First-principles data

With r²SCAN+rVV10, we obtain for a SrO(100) [Fm$\bar{3}$m]/HgCdTe$_{2}$(100) [P$\bar{4}$m2] [zincblende (110)] junction a W$_{sep}$ of 0.394 J m-2, a shortest interatomic distance across the interface of 2.22 Å and an interface dipole Δ of -1.83 eV.

Calculations on GaP(110) [F$\bar{4}$3m] covered by InSb(110) [F$\bar{4}$3m] with r²SCAN+rVV10 with HSE06 band edges yield a barrier height for holes going from InSb to GaP of 0.464 eV and a barrier height for electrons going from GaP to InSb of -1.66 eV.

Calculations on a FeAl$_{6}$(100) [Cmcm]/Ba$_{2}$SnO$_{4}$(001) [I4/mmm] junction with r²SCAN+rVV10 yield a shortest interatomic distance across the interface of 1.87 Å and an interface dipole Δ of 3.32 eV.

Calculations on R-3m MgCN2(01-12) on C2/c BiVO4(110) with r²SCAN+rVV10 yield a W$_{sep}$ of 0.441 J m-2, a shortest interatomic distance across the interface of 2.20 Å and an interface dipole Δ of 0.415 eV.

Calculations on Pm-3m RuAl(110) on P63/mmc Ti(0001) with r²SCAN+rVV10 yield a W$_{sep}$ of 5.24 J m-2, a shortest interatomic distance across the interface of 2.32 Å and a contact potential difference Φ(RuAl) − Φ(Ti) of 0.141 eV.

Calculations on monoclinic Ga$_{2}$O$_{3}$ with HSE06 with spin-orbit coupling where it matters, over all directions yield a CBM effective mass of 0.28 m_0. When it is measured, the electron mass is 0.28 m_e (β, single crystal, approximate).

Calculations on Fm-3m Ag(100) on P-3m1 La2O2Se(0001), fit 3 with r²SCAN+rVV10 with HSE06 band edges (remark: this method failed a lab check: a barrier's change between two metals on one substrate) yield a Φ$_{Bn}$ of 1.69 eV and a Φ$_{Bp}$ of 1.57 eV.

With r²SCAN+rVV10 with HSE06 band edges, we obtain for P-4m2 AlGaAs2(100) [zincblende (110)] on P-4m2 AlInP2(100) [zincblende (110)] a barrier height for holes going from AlGaAs$_{2}$ to AlInP$_{2}$ of 0.447 eV and a barrier height for electrons going from AlInP$_{2}$ to AlGaAs$_{2}$ of 0.0101 eV.

Calculations on BL TaSe$_{2}$Br$_{2}$ with r²SCAN+rVV10 (remark: this method failed a lab check: work of separation) yield a work of separation W$_{sep}$ of 0.238 J m-2.

With r²SCAN+rVV10, we obtain for P6/mmm ThIr5(11-21) on Immm Na2PtO2(011) a shortest interatomic distance across the interface of 2.39 Å and an interface dipole Δ of 2.66 eV.

With r²SCAN+rVV10, we obtain for Pm-3m TbMg(100) on I-42m Cu2ZnGeSe4(001) a shortest interatomic distance across the interface of 2.68 Å and an interface dipole Δ of -1.55 eV.

With r²SCAN+rVV10, we obtain for a SnS(100) [Pnma]/CsH(100) [Fm$\bar{3}$m] junction, lattice match 3 a W$_{sep}$ of 0.296 J m-2, a shortest interatomic distance across the interface of 1.91 Å and an interface dipole Δ of 1.09 eV.

Calculations on Fm-3m ThN(111) on F-43m GaN(110) with r²SCAN+rVV10 (remark: this method failed a lab check: work of separation) yield a W$_{sep}$ of 3.22 J m-2.

With r2SCAN, we obtain for an AlZr electrode on HfSiO$_{4}$ (remark: a learned potential made the glass) a work function Φ of the detached electrode of 3.50 eV and a work of separation W$_{sep}$ without relaxation of 1.92 J m-2.

Calculations on Pm-3m NdCd(100) on P63/m Si3N4(10-10) with r²SCAN+rVV10 yield a shortest interatomic distance across the interface of 2.40 Å and an interface dipole Δ of -2.05 eV.

With r²SCAN+rVV10, we obtain for Pm-3m LaPd3(100) on Im-3 IrAs3(100) (remark: this method failed a lab check: work of separation) a W$_{sep}$ of 3.04 J m-2.

With HSE06+SOC, we obtain for the Si/Si$_{0.5}$Ge$_{0.5}$ heterojunction on a (001) Si$_{0.25}$Ge$_{0.75}$ substrate a barrier height for electrons going from Si to Si$_{0.5}$Ge$_{0.5}$ of 0.438 eV, a barrier height for holes going from Si to Si$_{0.5}$Ge$_{0.5}$ of -0.240 eV, a calculated bandgap of Si of 0.627 eV and a calculated bandgap of Si$_{0.5}$Ge$_{0.5}$ of 0.826 eV. Experimentally, the interface of Si with Si0.5Ge0.5 has a conduction band offset of 165 meV (Si0.5Ge0.5's edge is the higher, film, strained superlattice, on Si0.75Ge0.25 buffer, thermally activated vertical transport) and a valence band offset of 240 meV (Si0.5Ge0.5's edge is the higher, film, strained, on Si0.75Ge0.25 buffer, error 60 meV, in situ x-ray photoemission).

With r²SCAN+rVV10, we obtain for Pm-3m LaPd3(110) on Ia-3 La2O3(110) (remark: this method failed a lab check: work of separation) a W$_{sep}$ of 1.76 J m-2.

Calculations on Cd2ZnS3 (Imm2) with r2SCAN yield a magnetic moment per atom of 0.0 μB per atom.

Calculations on the AlAs$_{0.5625}$Sb$_{0.4375}$/In$_{0.5625}$Al$_{0.4375}$As heterojunction on a (001) InP substrate with HSE06+SOC yield a barrier height for electrons going from AlAs$_{0.5625}$Sb$_{0.4375}$ to In$_{0.5625}$Al$_{0.4375}$As of -0.413 eV, a barrier height for holes going from AlAs$_{0.5625}$Sb$_{0.4375}$ to In$_{0.5625}$Al$_{0.4375}$As of 0.153 eV, a calculated bandgap of AlAs$_{0.5625}$Sb$_{0.4375}$ of 1.55 eV and a calculated bandgap of In$_{0.5625}$Al$_{0.4375}$As of 1.29 eV.

Calculations on Pd(001) on WO3(010) (monoclinic tungsten trioxide structure) with r²SCAN+rVV10 yield an interlayer distance at the interface of 1.61 Å.

Calculations on monolayer ZrS3 on Ag(110) with r²SCAN+rVV10 yield an ideal work of separation (unrelaxed) of 0.702 J m-2, an equilibrium interlayer distance d$_{eq}$ of 2.47 Å, a contact work function of 4.16 eV and a vacuum level (VL) shift due to the added sheet of 0.532 eV.

With r²SCAN+rVV10, we obtain for a Co(111) [Fm$\bar{3}$m]/CdSe(110) [F$\bar{4}$3m] junction, lattice match 2 a shortest interatomic distance across the interface of 2.40 Å and an interface dipole Δ of 0.752 eV.

With r²SCAN+rVV10, we obtain for a Sn(100) [I4$_{1}$/amd]/NbIr$_{3}$(100) [Pm$\bar{3}$m] junction a W$_{sep}$ of 3.79 J m-2, a shortest interatomic distance across the interface of 2.66 Å and a contact potential difference Φ(Sn) − Φ(NbIr$_{3}$) of -0.945 eV.